| formula | symmetry | system | theory | Λ_median of heat-carrying phonons [nm] | median v_g of heat-carrying phonons [km s⁻¹] | median lifetime of heat-carrying phonons [ps] |
|---|---|---|---|---|---|---|
| CaNiP2O7 | P-1 | at 600 K | r²SCAN+U | 7.1 | 3.3 | 2.0 |
| rhombohedral Sr3SF3 | R-3 | T/K = 300 | r2SCAN | 41 | 2.6 | 14 |
| ZnSeO4 | Cmcm | at 300 K | r2SCAN | 14 | 2.6 | 4.4 |
| trigonal V2C | P-3m1 | T/K = 300 | r2SCAN | 140 | 3.9 | 28 |
| trigonal Sr4Ta2O9 | P-3c1 | T/K = 300 | r2SCAN | 10 | 2.3 | 5.5 |
| Ce2Ac2O7 | Fd-3m | at 300 K | r2SCAN | 67 | 2.6 | 18 |
| monoclinic Sr5Si2N6 | C2/c | T/K = 600 | r2SCAN | 1.7 | 1.8 | 1.2 |
| trigonal Sr3Mg2Cu2P4 | P-3m1 | T/K = 600 | r2SCAN | 12 | 2.6 | 4.3 |
| rhombohedral KLaS2 | R-3m | T/K = 300 | r²SCAN+rVV10 | 22 | 2.3 | 9.5 |
| orthorhombic Ba2ScGaSe5 | Cmc2_1 | T/K = 300 | r²SCAN+rVV10 | 23 | 1.7 | 12 |
| WC-type MoP | - | T/K = 300 | r2SCAN | 99 | 4.0 | 26 |
| tetragonal Cs2PtCl4 | P4/mmm | T/K = 300 | r²SCAN+rVV10 | 16 | 1.3 | 12 |
| tetragonal Cu2InBS4 | I-4 | T/K = 600 | r2SCAN | 29 | 2.5 | 9.8 |
| Ce3FeAlS7 | P63 | at 300 K | r2SCAN | 9.5 | 2.2 | 4.0 |
| monoclinic Zn2Sn2SbP3 | C2 | T/K = 600 | r²SCAN+rVV10 | 100 | 2.4 | 42 |
| rhombohedral GaCrF6 | R-3 | T/K = 300 | r²SCAN+U | 31 | 3.5 | 8.3 |
| monoclinic TlAlF4 | C2/c | T/K = 300 | r2SCAN | 2.1 | 2.8 | 0.76 |
| tetragonal Mg2MoO4 | P4_122 | T/K = 300 | r²SCAN+U | 96 | 3.7 | 22 |
| triclinic Cu2ZnSnSe3S | P1 | T/K = 300 | r2SCAN | 220 | 2.4 | 91 |
| orthorhombic Si2Se | Cmcm | T/K = 300 | r²SCAN+rVV10 | 51 | 3.0 | 16 |
| CdZn3O4 | P3m1 | at 300 K | r2SCAN | 31 | 2.2 | 16 |
| monoclinic CaSc2Se4 | P2/m | T/K = 300 | r²SCAN+rVV10 | 22 | 2.2 | 11 |
| trigonal Hf2(CN2)N2 | P-3m1 | T/K = 300 | r2SCAN | 9.4 | 2.7 | 3.5 |
| YZnAsO | P4/nmm | at 300 K | r2SCAN | 15 | 2.6 | 6.5 |